DFT results

| formula | symmetry | case | method | remark | result |
|---|---|---|---|---|---|
| Cd5ZnS3Se3 | P3m1 | - | DFT (LDA) | - | hole mass (harmonic mean over directions) 0.231 m_e |
| HfSn3S8 | P-4m2, no. 115 | at 4.5 GPa | r2SCAN+D3(BJ) | - | change in volume -7.207 % |
| ordered Rb1.5Li0.5O | Pn-3m, no. 224 | - | DFT-PBEsol | - | hole mass (harmonic mean over directions) 2.931 m_e |
| PtNi2IrGe2Si2 | Pm | - | DFT-PBE | doubtful: it includes the strain energy of another functional's geometry | formation energy -0.42 eV per atom |